{"formula": "HfO2", "sg": "Pca21", "case": "Sr on Hf's site next to a vacancy of O, charge +1, spin 1/2, on the O site with 3 Hf at a mean 2.10 Å, about C1 symmetry, nucleus: Hf with 7 O at 2.07 to 2.23 Å, 2.07 Å from the atom with the most spin", "xc": "PBEsol on HSE06 geometries", "remark": "this charge is never the stable one; the electron may be partly the host's own; the isotropic part lacks core polarization", "isotropic ¹⁷⁷Hf hyperfine coupling a [MHz]": -10.3, "axial ¹⁷⁷Hf hyperfine coupling b (A∥ = a + 2b) [MHz]": -0.52}
{"formula": "clean α-Al₂O₃(1-102) slab", "case": "C atom (bonded to 3 H and C; one of 2 alike) of intact adsorbed acetylacetone (enol), areal coverage of 0.82 per square nanometer", "xc": "PBEsol ΔSCF on r²SCAN+rVV10 geometries", "remark": "not checked against measurements; at best metastable, as a reacted form is lower", "core-level C 1s binding-energy shift (relative to C bonded to 3 H and C in gaseous Hacac, a mean over 2 such atoms) [eV]": 0.22}
{"formula": "amorphous Ga-Zn oxide (Ga:Zn = 1:1)", "case": "Zn atom (bonded to 5 O; to 6 O without the defect; 3.68 Å from the defect) at interstitial H (charge -1; as H on metal; nearest metals Zn at 1.7 Å, Zn at 1.7 Å, Ga at 2.6 Å, Ga at 3.0 Å and Zn at 3.4 Å)", "xc": "r²SCAN", "remark": "not checked against measurements; a learned potential made the glass; the structure isn't a minimum in HSE06; usually not the lowest form at this charge; without the cell's charged background, about 0.2 eV higher per unit of positive charge; with the core hole its sign may differ", "initial-state Zn 1s binding-energy shift (relative to its element's mean in the defect-free film) [eV]": -0.07, "initial-state Zn 1s binding-energy shift (relative to the same atom without the defect) [eV]": 0.10}
{"formula": "zinc-blende AlAs", "sg": "F-43m", "case": "vacancy of As next to interstitial H, charge -2, atom: Al with 3 As at 2.49 to 2.61 Å and 1 Al at 2.67 Å, bonded to the defect's own Al", "xc": "r²SCAN ΔSCF", "remark": "such values missed their lab check, which had only other elements; one k-point can split like atoms by about 0.3 eV", "core-level Al 2p binding-energy shift (relative to the perfect crystal) [eV]": -1.37, "initial-state part of the Al 2p shift (relative to the perfect crystal) [eV]": -1.23, "final-state (screening) part of the Al 2p shift (relative to the perfect crystal) [eV]": -0.14}
{"formula": "NO on beta-Si₃N₄ (0001) having 6.0 OH/nm² plus 6.0 NH/nm²", "case": "coverage 0.67 × 10¹⁴ cm⁻², molecular state", "xc": "r²SCAN+rVV10", "remark": "the surface is metastable, as it has a lower form", "net Bader charge on the adsorbate [e]": -0.01, "vacuum level shift on adsorption [eV]": -0.05, "magnitude of the adsorbate's Hirshfeld spin moment [μB]": 0.96}
{"formula": "reaction Al(CH3CH(CH2)CH3)(acac)* → Al(CH3CH(CH2)CH3)* + acac* on Al/Cu-terminated θ-CuAl2(101)", "case": "acac: acetylacetonate", "xc": "harmonic transition-state theory on RPBE//rev-vdW-DF2", "log10 of the forward rate constant in s⁻¹ (200 °C)": 3.9, "log10 of the forward rate constant in s⁻¹ (300 °C)": 5.8, "log10 of the forward rate constant in s⁻¹ (400 °C)": 7.1, "log10 of the backward rate constant in s⁻¹ (300 °C, per site at unit coverages)": 5.1}
{"formula": "shorted FeCAP made of (001)-oriented Pca21 Hf₀.₅Zr₀.₅O₂ and (111)-oriented, titanium-terminated TiN electrodes", "case": "8 cation planes thick, ordered alloy, rock-salt TiN strained to fit the film, abrupt single-domain model, polarization counted from cubic fluorite, with Al in place of the metal of the electrode's first plane at its top interface, polarized away from the top interface, at the interface that the polarization points away from", "xc": "r²SCAN+rVV10", "remark": "not checked against measurements; the film became distorted at an interface", "areal density of contacts from the film's Hf to the electrode's Al [per nm²]": 8.8, "shortest length of contacts from the film's Hf to the electrode's Al [Å]": 2.98, "mean length of contacts from the film's Hf to the electrode's Al [Å]": 3.17}
{"formula": "the aqueous equilibrium [Sc(SO4)(H2O)5]⁺ + SO4²⁻ ⇌ [Sc(SO4)2(H2O)4]⁻ + H2O", "case": "ligand, in any protonation state: sulfate", "xc": "ωB97M-V/C-PCM//B3LYP-D4 with no outer waters", "remark": "the same calculation in ωB97M-V/SMD missed its lab check", "log10 of the binding constant at 25 °C": 19.1}
{"formula": "Al(acac)(CH₃)₂* → Al(acac)(CH₃)* + CH₃* step on rhodium (100)", "case": "acac: acetylacetonate", "xc": "r²SCAN+rVV10//rev-vdW-DF2", "remark": "this method puts whole depositions too far uphill", "reaction energy (each species adsorbed separately) [eV]": -0.71}
{"formula": "diamond cubic Si", "sg": "Fd-3m", "case": "Au on Si's site, charge -1", "xc": "r²SCAN + T-matrix", "remark": "not checked against measurements; rough, as its electronic state depends on the k-points; sensitive to a small gap between the defect's levels", "lowest resonant phonon-scattering frequency (sharp or broad, from the scattering phase shifts) [THz]": 1.8}
{"formula": "amorphous Ta₇₅Si₂₅ with one Ta atom replaced by Y", "case": "mean of the per-site values", "xc": "r²SCAN", "remark": "a learned potential made the glass", "Bader charge of Y [e]": 1.22, "Bader volume of Y [Å³]": 13.8, "magnetic moment of Y [μB]": 0, "distance from Y to its nearest atom [Å]": 2.67}
{"formula": "4H-silicon carbide", "case": "Mg_Si–S_C pair, 4H polytype, charge +1, spin 1/2, on the quasi-cubic site of C and the quasi-cubic site of Si, about C1 symmetry, nucleus: C with 3 Si at 1.85 to 1.87 Å and 1 Mg at 2.10 Å, with the most spin", "xc": "HSE06", "principal ¹³C hyperfine value (smallest in size) [MHz]": -1.75, "principal ¹³C hyperfine value (middle in size) [MHz]": -1.91, "principal ¹³C hyperfine value (largest in size) [MHz]": 133, "core-polarization part of the isotropic ¹³C hyperfine coupling [MHz]": -51.9}
{"formula": "iPrOH adsorbed on bare Cu(100)", "case": "coverage 0.99 per nm², intact", "xc": "r²SCAN+rVV10", "shortest bond from adsorbate O to surface Cu [Å]": 2.23, "largest change in C-O bond length on adsorption [Å]": 0.035}
{"formula": "Ge(111):Br (1 Br per top Ge)", "case": "etch step (*Ge)3GeBr + H(g) → (*Ge)2GeHBr + *Ge• (H• breaking the Ge-Ge back bond), computational cell spanning 1.25 nm² in the surface plane", "xc": "r²SCAN+rVV10", "remark": "the saddle may be that of another motion", "change in the cell's outward dipole (at the transition state, from the surface before the step) [e Å]": -0.01, "Hirshfeld charge of the reacting H atom (at the transition state) [e]": -0.07}
{"formula": "α-cristobalite SiO₂(101) with 4.9 Q³ silanols/nm²", "case": "Cl atom (in C6H18ClGaSbSi2; bonded to Ga; accepting an H bond from O) of the adsorbed product of the step O-GaCl2* + Sb(SiMe3)3 → O-GaCl(Sb(SiMe3)2)* + SiMe3Cl (earlier: GaCl3 monomer binds at O-H and loses Cl as HCl), areal coverage of 0.61 per square nanometer", "xc": "r²SCAN+rVV10", "remark": "the product may have lower forms", "bond length Cl-Ga [Å]": 2.20, "hydrogen-bond length from H to its acceptor (accepted from O) [Å]": 2.18, "height above the adsorbate-free surface's top heavy atom [Å]": 1.8}
{"formula": "O vacancy with extra F near the In-terminated InP(001)/Al₂O₃ interface", "case": "0.1 Å into the amorphous Al2O3 from interface 1, the upper cation-terminated (001) face of InP against Al2O3", "xc": "r²SCAN", "remark": "one site in one model; includes a wider rearrangement of the stack; a lower structure may be missing; not checked against measurements", "binding energy (positive if bound) relative to interstitial F 5.8 Å into the amorphous Al2O3 (Fermi level at the VBM of InP) [eV]": 3.46}
{"formula": "fluorinated β-Ga2O3(010), with 11.6 F per nm²", "case": "ligand transfer F* + GaCl3 → Cl* + GaFCl2, which hands Cl to a top Ga atom (originally bonded to 3 F and 2 O), 1.37 nm² cell", "xc": "RPBE//r²SCAN+rVV10", "remark": "not checked against measurements; the ligand ends on another atom; the surface is metastable, as it has a lower form", "reaction energy (from the most strongly bound state found to the separated products) [eV]": 0.62}
{"formula": "cubic Sc2O3", "sg": "Ia-3", "case": "interstitial Mn", "xc": "DD-RSH-CAM", "remark": "this charge state isn't settled", "distance from the Mn atom to its nearest neighbour, O (charge +4) [Å]": 1.89, "distance from the Mn atom to its nearest neighbour, O (charge +3) [Å]": 1.92, "distance from the Mn atom to its nearest neighbour, O (charge +2) [Å]": 2.12, "distance from the Mn atom to its nearest neighbour, O (charge +1) [Å]": 2.15, "distance from the Mn atom to its nearest neighbour, O (charge 0) [Å]": 2.18, "distance from the Mn atom to its nearest neighbour, O (charge -1) [Å]": 1.94}
{"formula": "monoclinic zirconium dioxide", "case": "Si_Zr–Ti_Zr pair, charge +1, spin 1/2, about C1 symmetry, nucleus: Ti with 6 O at 1.81 to 2.29 Å, part of the defect, 4.85 Å from the atom with the most spin", "xc": "HSE06", "remark": "not checked against measurements; a lower, rearranged state exists", "quadrupole coupling eQVzz/h of ⁴⁷Ti [MHz]": 33.9, "field-gradient asymmetry η": 0.39}
{"formula": "solid Ni(thd)2(phen)", "case": "molecular solid with P-1 symmetry, 2-formula-unit primitive cell, idealized ordered version of a disordered crystal", "xc": "PBE0-D4//rev-vdW-DF2", "remark": "the same calculation in rev-vdW-DF2 missed its lab check on differences between like compounds", "static sublimation energy (no vibrations) [kJ/mol]": 170.2, "sublimation enthalpy at 298 K (estimated as the static energy minus 2RT) [kJ/mol]": 165.3, "D4 dispersion part of the static sublimation energy [kJ/mol]": 194.8}
{"formula": "Gd-doped polar orthorhombic HfO₂ (Pca2₁) with Gd on 6.25% of cation sites and charge-compensating vacancies on 1.56% of O sites", "case": "Hf₃₀Gd₂O₆₃ SQS (one configuration), (001) film strained biaxially by -3%, collective polarization reversal with role reversal of polar and spacer layers", "xc": "r²SCAN+rVV10", "remark": "not checked against measurements", "switching barrier [meV per formula unit]": 74.9, "energy of the reversed state relative to the start, with the dopants left in place [meV per formula unit]": 28.1, "spontaneous polarization (half the charge switched along c) [μC/cm²]": 58.3}
{"formula": "amorphous In-Ga mixed oxide with a molar In-to-Ga ratio of 1:2", "case": "O atom (bonded to 1 In and 2 Ga; 2.92 Å from the defect) at an O vacancy holding one H (charge -1; as H on metal; the missing O was bonded to 1 In and 2 Ga; nearest metals Ga at 1.6 Å, In at 1.7 Å, Ga at 2.1 Å, Ga at 3.2 Å and Ga at 3.8 Å)", "xc": "LAK on r²SCAN geometries", "remark": "such values missed their lab check; a learned potential made the glass; metals trap two of the electrons, and in HSE06 such forms are almost never as stable as charge +1", "quadrupole coupling C_Q of ¹⁷O [MHz]": -3.43}
{"formula": "PCH₃ on η2-CuAl(001), Al/Cu termination, axes chosen so that b < c < a", "xc": "RPBE//rev-vdW-DF2", "remark": "the same calculation in rev-vdW-DF2 missed its lab check", "formation energy (against CH4(g), PH3(g) and H2(g)) [eV]": -0.21}
{"formula": "cubic yttria", "case": "point defect Zn_Y, Y site with O coordination number 6 and average bond distance 2.28 Å, supercell moment 2 μB for charge +1, 1 μB for charge 0", "xc": "r²SCAN", "remark": "the same atoms are lower as another defect; the host also self-traps holes; such energies were too low in their lab check", "vertical photoionization energy (hole release from charge +1) [eV]": 0.88}